Computed values

Task: estimate the r2SCAN meta-GGA result for vanadium (V, which isn't a vacancy) on Nb's site in B-Nb2O5 (space group C2/c).
Answer: m_loc(V), q = -3, PAW-sphere projection 1.98 μ_B